First-principles data

We ran DFT-PBE on orthorhombic NiIn4 in Ccce, orthorhombic and found that its DOS within ~0.4 eV of E_F is 0.497 states/eV per atom. When cubic Bi2RuAlO6 in Fm-3m, cubic is calculated with WC, the DOS within ~0.2 eV of E_F is 0.435 states/eV per atom and the spin polarisation near the Fermi level is -21.53 %. When cubic ZrPtSi in F-43m, cubic ((001)-plane biaxial strain: -0.5%) is calculated with PET-MAD-S 1.6+D3(BJ) (machine-learned potential) (remark: without LO-TO splitting), the top zone-centre optical mode is 285 cm-1. When orthorhombic ordered Ga0.5Al0.5As in Pmn21, orthorhombic is calculated with DFT-r2SCAN, the volume is 22.8 Å^3/atom. We ran BLYP on tetragonal PbCdS2 in P4/mmm, tetragonal (P = 1.5 GPa) and found that its volume is 25.1 Å^3/atom. We ran SevenNet-0+D3(BJ) (machine-learned potential) on YSc2AlN4 in I-4m2 (-0.75% uniaxial strain along [100]) and found that its volume is 11.5 Å^3/atom. We ran DFT-PBEsol on monoclinic InGaAlN3 in Cm, monoclinic and found that its average electron effective mass is 0.16 m_e. When monoclinic W2MoSi4Ge2 in C2, monoclinic ((001)-plane biaxial strain: -2.4%) is calculated with PET-OMAD-S (machine-learned potential), the volume is 13.4 Å^3/atom. When TiHf2O6 in C222 (+3.6% shear strain between [100] and [010]) is calculated with DFT-r2SCAN, the strain energy per atom is 1.567 meV atom⁻¹ and the shear stress is 0.612 GPa. When tetragonal ordered Cd0.5Zn0.5O in P4/mmm, tetragonal is calculated with PET-OMat-S (machine-learned potential), the volume is 12.2 Å^3/atom. When TaWMo2Se8 in Pmm2 is calculated with GFN1-xTB (tight binding), the volume is 19.1 Å^3/atom. We ran DFT-PBEsol on trigonal ordered CdS0.75Se0.25 in P3m1, trigonal and found that its Voigt–Reuss–Hill shear modulus is 16.85 GPa, its modulus of elasticity (Hill average) is 46.13 GPa, its C11 is 82.59 GPa, its C12 is 50.26 GPa and its C13 is 42.23 GPa.